HfZrO4 in Pc, copper substitutional on hafnium, polar orthorhombic phase, Hf and Zr in alternate (001) planes, charge -1, spin 1, about C1 symmetry, nucleus: O with 1 Cu at 1.93 Å and 2 Zr at 2.04 to 2.16 Å, 1.93 Å from the atom with the most spin by HSE06 → ¹⁷O A-tensor eigenvalue of smallest magnitude -7.66 MHz, principal component of A(¹⁷O) with the second-largest magnitude -8.08 MHz, ¹⁷O A-tensor eigenvalue of largest magnitude -75.3 MHz, core spin-polarisation contribution to A_iso(¹⁷O) 18.6 MHz
Si dangling bond back-bonded to three C atoms near the interface of SiO2 on the polar (0001) and (000-1) faces of 4H-SiC, 0.8 Å into the 4H-SiC from interface 1, the Si face, (0001), of 4H-SiC against SiO2, total charge 0, reaction: Si• + HCl → Si-Cl + H by r2SCAN + harmonic transition-state theory (remark: one path at one site in one model; the released atom ends up bonded, not free; only H's modes are counted, with one too many at the saddle; no tunnelling; not checked against measurements) → factor by which the reverse reaction is faster with hydrogen than with deuterium at 125 °C 2.7, factor by which the reverse reaction is faster with hydrogen than with deuterium at 400 °C 1.6
aluminum (111) surface, bare before adsorption, with 10.9 × 10¹⁴ S atoms/cm² adsorbed, 0.83 nm² cell by r2SCAN+rVV10 (remark: a rebuilt layer, which a real surface needn't reach; this method missed its lab check on level shifts) → φ 4.55 eV, change in surface work function compared with the surface before modification 0.36 eV
bare NiSi (010) substrate (Pnma axes, b < a, c), surface Ni atom (bonded to 4 Si, and to 2 C of the adsorbate; 0.2 Å above the adsorbate-free surface's top heavy atom) beside intact adsorbed benzene, coverage 0.89 per nm² by RPBE ΔSCF on r2SCAN+rVV10 geometries (remark: its lab check passed, but had no case like this; the thin slab distorts; the surface is metastable, as it has a lower form; its calibration, in a metal, may not carry over) → Fermi-referenced Ni 2p3/2 XPS binding energy calibrated to a single measured peak 853.13 eV
gas-phase dissociation ScEtCl2⁺ → ScEtCl⁺ (rearranged) + Cl by ωB97M-V//ωB97X-D3(BJ) (remark: not checked against measurements) → ΔE_diss(0 K) 3.01 eV
Cu2O(100) with 5.6 bridging OH per nm² (a model of copper's native oxide), reaction [C2H3O2]* + Hf(NMe2)4 → NMe2* + [C2H3O2]Hf(NMe2)3* (Hf(NMe2)4 = tetrakis(dimethylamido)hafnium) at a full inhibitor layer of acetic acid (bound by AcOH + OH* → C2H3O2* + H2O; 5.6 per nm²), 1.43 nm² cell, gas at 10 Pa by transition-state theory on r2SCAN+rVV10 (remark: not checked against measurements; an unconfirmed saddle; with estimated vibrations) → Arrhenius activation energy for reaction from the adsorbed state (250 °C) 1.20 eV, log10 of the forward prefactor in s⁻¹ at 250 °C, with the adsorbed state as the initial state 13.1, log10 k_fwd (k_fwd in s⁻¹, adsorbed reactant) at 250 °C 1.6, log10(forward TOF / s⁻¹) at 250 °C, without the back reaction -12.9
monoclinic (P21/c) ZrO2 with Y on 6.25% of the cation sites and compensating vacancies on 1.56% of the O sites, clamped to the polar phase's (001) plane at 0% biaxial strain, in its own lowest orientation, one quasi-random Zr30Y2O63 cell by HSE06 on r2SCAN+rVV10 geometries (remark: not checked against measurements) → total energy difference with respect to the Pca2_1 ferroelectric film -43.9 meV per formula unit
amorphous In-Ga-Zn oxide (In:Ga:Zn = 2:1:1), In atom (bonded to 5 O and 1 H; to 6 O without the defect; 2.14 Å from the defect) at an O vacancy holding one H (charge -1; as H on metal; the missing O was bonded to 1 In, 1 Ga and 1 Zn; nearest metals Zn at 1.9 Å, In at 2.2 Å, Ga at 2.4 Å, Ga at 3.0 Å and Ga at 3.4 Å) by LAK on r2SCAN geometries (remark: such values missed their lab check, which had only other elements; a learned potential made the glass; metals trap two of the electrons, and in HSE06 such forms are almost never as stable as charge +1; includes a lasting rearrangement of the glass) → ¹¹⁵In NMR quadrupolar coupling parameter C_Q -249 MHz
IrAl in Pm-3m, randomly placed Al vacancies, 2.8 per 100 lattice sites, or 6% of the Al sites by PBEsol → DOS at EF 0.099 states/(eV atom)
bare TiN(100) surface, reaction ZrCl4 → ZrCl3* + Cl*, 1.16 nm² cell, gas at 10 Pa by transition-state theory on rev-vdW-DF2//r2SCAN+rVV10 (remark: this method missed its lab check on sticking probabilities) → Arrhenius activation energy for reaction from the adsorbed state (250 °C) 1.41 eV, log10 k_fwd (k_fwd in s⁻¹, adsorbed reactant) at 250 °C -0.3, decadic logarithm of the reverse reaction rate constant, k in s⁻¹, at 250 °C 11.5, log10(forward TOF / s⁻¹) at 250 °C, without the back reaction -0.3
Pt (111), bare, reaction MoO2Cl2 → MoO2Cl* + Cl* at a full inhibitor layer of bis(dimethylamino)dimethylsilane (bound by SiMe2(NMe2)2 → SiC6H17N2* + ½ H2; 1.2 per nm²), less one molecule per cell,, 1.67 nm² cell, gas at 10 Pa by transition-state theory on rev-vdW-DF2//r2SCAN+rVV10 (remark: not checked against measurements; with estimated vibrations) → decadic logarithm of the reverse reaction rate constant, k in s⁻¹, at 400 °C 10.8, log10(forward TOF / s⁻¹) at 400 °C, without the back reaction 4.2
organosilica glass (SiCOH) with Si:CH3 = 3:2 (model composition Si27C18O45H54), reaction Si-CH3 + HF → Si-F + CH4 of one molecule with one Si-CH3 bond, lowest found in a search over such bonds by PBE0-D3(BJ) on r2SCAN+rVV10 geometries (remark: barely checked against measurements; the glass is a bond-switching model; probably about 0.2 eV too low, to judge by coupled cluster on molecules) → barrier height ΔE‡ relative to the infinitely separated molecule and glass 1.45 eV